Calculated properties

DFT (PBE) predicts that Ni3CoSi4 in R3, rhombohedral has a unit-cell parameter a of 6.370 Å, a lattice parameter c of 7.741 Å, a ρ of 6.362 g/cm3 and an average nearest-neighbor distance ⟨dNN⟩ of 2.358 Å.
r²SCAN+rVV10 predicts that Mg2SnGeO6 in R3 has a conduction-band effective mass of 0.32 m0.